DFT results

At the PBEsol level, the lithium iridium germanide LiIr2Ge2 [I4/mmm, #139] shows a C33 of 197.5 GPa, a C44 of 8.23 GPa and an isotropic Poisson ratio (VRH) of 0.394.
According to r2SCAN, TaCr2 [Fd-3m] has a lowest q = 0 optical phonon frequency ν_opt (minus sign if imaginary) of 154.9 1/cm.
At the PBEsol level, Ga4N2PAs [Pmm2, #25] (remark: without LO-TO splitting) shows a top zone-centre optical mode of 518 1/cm.
According to MS-B86bl, the W-Ru-Al compound WRuAl2 [P4/mmm, #123] has a DOS near E_F (about ±0.2 eV) of 0.706 states/eV per atom and an avg. Fermi velocity v_F of 4.676 10⁵ m/s.
According to r2SCAN, BaSrCu2S2F2 [P4mm] (+2.4% shear strain between [110] and [001]) has a mean nearest-neighbour distance of 2.446 angstrom, a d_min(Ba–first shell) of 2.601 angstrom and a maximum distance from Ba to its first-shell neighbors of 2.627 angstrom.
According to HSE06, InSb2GaAlAs5 [Cm, #8] has a ΔE_f of -0.10 eV/atom.
At the HSE06 level, the Ba-Zn-Pt-Au compound BaZn2PtAu [I4mm, #107] shows a computed E_g of 0.00 eV.
According to r2SCAN, the Sc-Hf-Al compound ScHfAl [P4/nmm, #129] (keeping the ScHfSn lattice) has a bulk resistivity at room temperature of 77.5 μΩ·cm.